Calculated properties

When Bi substituting for P in black P (space group Cmce) (1 in 24) is calculated with HSE06+D3(BJ) (remark: doubtful: it includes the strain energy of another functional's geometry), the substitutional energy is 0.71 eV.
We ran SevenNet-l3i5 (machine-learned potential) on N substituting for O (next to 2 Sn and 2 Zn) in Zn4HfSnO8 (space group P2/m) (1 in 16) and found that its substitutional energy is 4.13 eV.